Q: What does B3LYP-D4/C-PCM give for the second intermediate in the aqueous cleavage of the Ga-O bond of Ga(OH)2(H2O)-OIn(OH)2(H2O) (a cluster model of an oxide of In, Ga, Zn or Sn, such as IGZO or ITO) by HF2⁻ (3 further explicit waters, etchant at 1 mol/L, a path on which the metal first binds the new group; at this point: with the bond whole and a new group other than water on the metal)?
A: The internuclear distance of the scissile Ga–O bond to the leaving group is 1.943 Å.

Task: estimate the B3LYP-D4/C-PCM result for the second transition state in the aqueous cleavage of the Ga-O bond of Ga(OH)2(H2O)-OSn(OH)3 (a cluster model of an oxide of In, Ga, Zn or Sn, such as IGZO or ITO) by HCl (3 further explicit waters, etchant at 1 mol/L, its parts already together, a path on which the metal first binds the new group; at this point: Ga-O breaks) (remark: the vibrations don't confirm a saddle).
Answer: internuclear distance of the scissile Ga–O bond to the leaving group 2.923 Å and modulus of the imaginary frequency ω_i 28 cm⁻¹

Q: What does ωB97X-D3(BJ) give for gaseous Ga(OH)2⁺ (singlet, cation of: dihydroxogallium)?
A: The centre-to-ligand Ga–O distance is 1.697 Å and the oxygen–gallium–oxygen angle is 171 deg.

Task: estimate the B3LYP-D4/C-PCM result for the first transition state in the aqueous cleavage of the Ga-O bond of Ga(OH)2(H2O)-OSn(OH)3 (a cluster model of an oxide of In, Ga, Zn or Sn, such as IGZO or ITO) by F⁻ (3 further explicit waters, etchant at 1 mol/L, a path on which the metal first binds the new group; at this point: Ga-F forms and H transfer).
Answer: internuclear distance of the scissile Ga–O bond to the leaving group 1.947 Å, modulus of the imaginary frequency ω_i 103 cm⁻¹, r(Ga–F, forming) 2.509 Å and bond angle between the attacking and departing groups 79 deg

Task: estimate the B3LYP-D4/C-PCM result for the second transition state for cleavage of the Ga–O bond in the Ga2O3 cluster model Ga(OH)F(H2O)-OGa(OH)2(H2O) by HF2⁻ in water (3 further explicit waters, etchant at 1 mol/L, a path on which the metal first binds the new group; at this point: Ga-F forms).
Answer: internuclear distance of the scissile Ga–O bond to the leaving group 1.936 Å, modulus of the imaginary frequency ω_i 107 cm⁻¹, r(Ga–F, forming) 2.622 Å and bond angle between the attacking and departing groups 66 deg

Q: What does B3LYP-D4/C-PCM give for the third transition state in the aqueous cleavage of the Ga-O bond of Ga(OH)2(H2O)-OIn(OH)2(H2O) (a cluster model of an oxide of In, Ga, Zn or Sn, such as IGZO or ITO) by oxalic acid (3 further explicit waters, etchant at 1 mol/L, a path on which the metal first binds the new group; at this point: Ga-O breaks)?
A: The internuclear distance of the scissile Ga–O bond to the leaving group is 3.023 Å and the modulus of the imaginary frequency ω_i is 41 cm⁻¹.

Q: What does B3LYP-D4/C-PCM give for the Ga2O3 model cluster Ga(OH)2(H2O)-OGa(OH)2(H2O) at the second transition state of its gallium–oxygen bond scission by NH3 in aqueous medium (3 further explicit waters, etchant at 1 mol/L, a path on which the metal first binds the new group; at this point: Ga-O breaks)?
A: The internuclear distance of the scissile Ga–O bond to the leaving group is 2.860 Å and the modulus of the imaginary frequency ω_i is 92 cm⁻¹.

Task: estimate the B3LYP-D4/C-PCM result for the second transition state in the aqueous cleavage of the Ga-O bond of Ga(OH)2(H2O)-OSn(OH)3 (a cluster model of an oxide of In, Ga, Zn or Sn, such as IGZO or ITO) by F⁻ (3 further explicit waters, etchant at 1 mol/L, a path on which the metal first binds the new group; at this point: Ga-O breaks).
Answer: internuclear distance of the scissile Ga–O bond to the leaving group 3.009 Å and modulus of the imaginary frequency ω_i 35 cm⁻¹

Task: estimate the B3LYP-D4/C-PCM result for the third transition state in the aqueous cleavage of the Ga-O bond of Ga(OH)2(H2O)-OGa(OH)2(H2O) (a cluster model of Ga2O3) by HO2⁻ (keeping its O-O bond) (3 further explicit waters, etchant at 1 mol/L, a path on which the metal first binds the new group; at this point: 2 H transfers).
Answer: internuclear distance of the scissile Ga–O bond to the leaving group 1.848 Å and modulus of the imaginary frequency ω_i 804 cm⁻¹

Task: estimate the B3LYP-D4/C-PCM result for the second transition state in the aqueous cleavage of the Ga-O bond of GaF2(H2O)-OGa(OH)2(H2O) (a cluster model of Ga2O3) by H3PO4 (3 further explicit waters, etchant at 1 mol/L, a path on which the metal first binds the new group; at this point: 3 H transfers).
Answer: internuclear distance of the scissile Ga–O bond to the leaving group 1.998 Å and modulus of the imaginary frequency ω_i 648 cm⁻¹

Q: What does B3LYP-D4/C-PCM give for the second intermediate in the aqueous cleavage of the Ga-O bond of Ga(OH)2(H2O)-OSi(OH)3 (a cluster model of a silicate of Ga) by HF with H3O⁺ (3 further explicit waters, etchant at 1 mol/L, its parts already together, a path on which the metal first binds the new group; at this point: with the bond whole and a new group other than water on the metal)?
A: The internuclear distance of the scissile Ga–O bond to the leaving group is 2.107 Å, the new Ga–F bond length is 1.855 Å and the angle θ between the newly formed bond and the bond to the leaving group (LG) is 170 deg.

Task: estimate the ωB97X-D3(BJ) result for gaseous GaOBr (name: bromooxogallium).
Answer: Ga–O distance 1.642 Å, Ga–Br distance 2.211 Å and angle between the Ga–Br and Ga–O bonds 180 deg